First-principles data

compound, symmetry, system, functional, remark, result
VCu5Al2 intermetallic, Pmmm, "neutral aluminum-on-copper antisite (next to 4 Al, 2 Cu and 2 V), 32-atom cell", HSE06 hybrid DFT, -, density of states within about 0.4 eV of the Fermi level 0.191 states/eV per atom; net spin moment of the cell 0.000 μB; largest spin moment on one atom 2.300 μB
HfTaAg intermetallic, P4/nmm, -, TM, -, density of states within about 0.4 eV of the Fermi level 0.822 states/eV per atom
ScHf3Zn8, P3m1, "neutral Sc-on-Hf antisite (next to 3 Hf, 1 Sc and 12 Zn), 36-atom cell", DFT (PBEsol), -, density of states within about 0.4 eV of the Fermi level 0.865 states/eV per atom
Y4SiAsS2, P2/m, "Ge substituting for Si, 1 in 4", HSE06 hybrid DFT, doubtful, density of states within about 0.4 eV of the Fermi level 0.185 states/eV per atom
Lu4B3C4, P2/m, "neutral vacancy on the lutetium sublattice (5-fold site), 44-atom cell", HSE06 hybrid DFT, -, density of states within about 0.4 eV of the Fermi level 0.175 states/eV per atom
Ru2Mo5MnC4N4, P-3m1, far pair, r2SCAN meta-GGA, -, density of states within about 0.4 eV of the Fermi level 0.562 states/eV per atom
SrCuSi3, I4mm, "As substituting for Si (5-fold site), 1 in 27", vdW-DF2, -, density of states within about 0.4 eV of the Fermi level 0.275 states/eV per atom
BaPd2Al9 intermetallic, P6/mmm, "neutral vacancy on the palladium sublattice, 24-atom cell", TM, -, density of states within about 0.4 eV of the Fermi level 0.343 states/eV per atom
Ca2RuIrSn4 intermetallic, Amm2, "hafnium substituting for calcium (next to 3 Ir and 10 Sn), 1 in 8", HISS, -, density of states within about 0.4 eV of the Fermi level 0.326 states/eV per atom
CuO (copper oxide), P42/mmc, under +1.5% of biaxial strain in the (001) plane, DFT (PBEsol), -, density of states within about 0.4 eV of the Fermi level 0.563 states/eV per atom
Ni2AuCuSn4 intermetallic, P-3m1, "bismuth substituting for tin (next to 3 Cu and 3 Ni), 1 in 16", HSE06 hybrid DFT, -, density of states within about 0.4 eV of the Fermi level 0.320 states/eV per atom
Mn7P4 (manganese phosphide), P-6m2, -, DFT-LDA, -, density of states within about 0.4 eV of the Fermi level 0.834 states/eV per atom; spin polarisation near the Fermi level 1.05 %; largest spin moment on one atom 3.682 μB